Calculated properties

* SrLaY2Co (space group P4/mmm), neutral Y-on-Sr antisite, 30-atom cell, from the pure elements: MACE-MPA-0 (machine-learned potential) formation energy 0.07 eV
* BaSr15 (space group No. 123), v_Sr⁰ (site 1 of 7), 32-atom supercell, Sr-rich conditions: HSE06 (remark: doubtful: it includes the strain energy of another functional's geometry) formation energy 1.09 eV